Calculated properties

Compound  Symmetry  Theory  Result
Cd2Zr2P3Cl3  C2/m  LDA  calculated min. direct gap 0.679 eV
YAlN₂  P-4m2, tetragonal  GGA-PBEsol  electron band mass 0.29 mₑ